DFT results

1. slab model of the monoclinic Hf0.5Zr0.5O2 (010) surface (P21/c, free-standing, 6 cation layers), Hf/Zr alternating plane by plane, after adsorption of 1 H2O per side per 27 Å² cell: r²SCAN+rVV10 (remark: not checked against measurements; sensitive to the arrangement of H) layer-resolved ECoN, cation layer 1 from the higher-E_vac surface 6.2, layer-resolved ECoN, cation layer 2 from the higher-E_vac surface 6.7, layer-resolved ECoN, cation layer 3 from the higher-E_vac surface 6.8, layer-resolved ECoN, cation layer 4 from the higher-E_vac surface 6.8, layer-resolved ECoN, cation layer 5 from the higher-E_vac surface 6.7, layer-resolved ECoN, cation layer 6 from the higher-E_vac surface 6.2
2. free-standing (010) slab of polar orthorhombic (Pca21) ZrO2 with 6 cation layers, polarization along c, NH substituted for O on both surfaces, 2 per surface per 27 Å² cell: r²SCAN+rVV10 (remark: not checked against measurements) effective coordination number (ECN) in cation layer 1 from the surface, top and bottom averaged 5.6, effective coordination number (ECN) in cation layer 2 from the surface, top and bottom averaged 6.6, effective coordination number (ECN) in cation layer 3 from the surface, top and bottom averaged 6.8
3. slab model of the monoclinic HfO2 (001) surface (P21/c, free-standing, 4 cation layers), relaxed in-plane lattice parameters, as-cut surface areas, clean surfaces: r²SCAN+rVV10 (remark: not checked against measurements; the film left that phase as it relaxed, and what it became depends on the search) effective coordination number (ECN) in cation layer 1 from the surface, top and bottom averaged 5.1, effective coordination number (ECN) in cation layer 2 from the surface, top and bottom averaged 6.2